When tetragonal IrRu₇ (I4/mmm) (lattice parameters set to Fe₇Ir values) is calculated with DFT-PBEsol, the calculated energy band gap is 0.0 eV.
We ran DFT-PBEsol on rhombohedral Pd₃Si₄ (R-3m) (+1.2% isotropic strain within the (0001) plane) and found that its calculated energy band gap is 0.0 eV.